formula	symmetry	system	theory	remark	result	expt.
sodium chloride	Cmcm, No. 63	-	DFT (LDA)	doubtful: it includes the strain energy of another functional's geometry	E_f -1.90 eV/atom	NaCl (NaCl type, Fm-3m): formation enthalpy = -413 kJ/mol (298 K)
Al5B2P2Sb5	R3m	-	DFT (LDA)	doubtful: it includes the strain energy of another functional's geometry	E_f 0.14 eV/atom	-
HfZrTi2Ni4Ge4	Pm, No. 6	+1.12% shear strain between [010] and [001]	PET-MAD-S 1.6 (machine-learned potential)	-	frequency of the lowest Γ-point optical mode (negative values denote imaginary frequencies) 108.6 1/cm	-
SrAuSi	P63/mmc, No. 194	-	r2SCAN+SOC	-	average volume per atom 24.4 Å3/atom	-
RbKCa2Sb2	P4mm, No. 99	-	DFT (r2SCAN)	-	static εr 11.6	-
Ru2PdAl2	Fmm2	-	DFT-PBEsol	-	DOS near EF (about ±0.4 eV) 0.956 states/eV per atom; Γ-point frequency of the computational cell's topmost phonon branch 370.3 1/cm	-
Ag2Ga2GeO6	C2/m, No. 12	at 12 GPa	OFR2	-	average volume per atom 11.2 Å3/atom	-
ScInS2	P63/mmc, No. 194	-4.5% biaxial strain in the (0001) plane, other dimensions held	DFT (r2SCAN)	-	elastic strain energy 38.91 meV/atom; avg. in-plane stress (+ = tension) -6.743 GPa	-